Computed values

| formula | space group | theory | remark | total magnetic moment per atom [μB/atom] |
|---|---|---|---|---|
| ordered Ge0.125Si0.875 | P-43m, no. 215 | optB86b-vdW | - | 0.00 |
| NaTi2(AsO4)3 | R-3c | r2SCAN | - | 0.00 |
| Al5Cu5Y2 | Pmmm, no. 47 | r2SCAN | - | 0.00 |
| Nd2Ce2O7 | Fd-3m, no. 227 | r2SCAN+rVV10 | 4f moments left out | 0.00 |
| W4CuLa2TlO16 | P1, no. 1 | HSE06 | - | 0.00 |
| SrMgAsF | P4/nmm | r2SCAN | - | 0.00 |
| Nb4GaC2 | P63/mmc | PBEsol | - | 0.00 |
| Cs3GaO3 | C2/m | r2SCAN | - | 0.00 |
| Cr3TeI7 | P3m1, no. 156 | r2SCAN+rVV10 | - | 0.82 |
| AuZrGe2 | P4/mmm, no. 123 | r2SCAN+rVV10 | - | 0.00 |
| Au2Al | Pnma | r2SCAN | - | 0.00 |
| BiCu8Ga7O16 | C2/m | r2SCANh | - | 0.00 |
| Ag16Cd8PtSi7O32 | P1 | r2SCAN | - | 0.00 |
| ScTa3C4 | Cmmm | r2SCAN | - | 0.00 |
| MoErN2 | Pnma, no. 62 | r2SCAN | 4f moments left out | 0.00 |
| chalcopyrite AlAgTe2 | - | HSEsol | - | 0.00 |
| Sn3NaP3 | Pmc21, no. 26 | r2SCAN | - | 0.00 |
| Zr2PS2 | R-3m, no. 166 | r2SCAN | - | 0.00 |
| Cu3V2O8 | P-1 | HSE06 | the magnetic order is undecided | 0.00 |
| GaAsO4 | C2221, no. 20 | HSE06 | - | 0.00 |
| V2InO5 | Cmcm, no. 63 | r2SCAN | the magnetic order is undecided | 0.38 |
| LiMnSi2O6 | C2/c | r2SCAN+U | - | 0.00 |
| beta-GeS2 | P21/c, no. 14 | r2SCAN+rVV10 | - | 0.00 |
| zinc-blende BePo | F-43m | r2SCAN | - | 0.00 |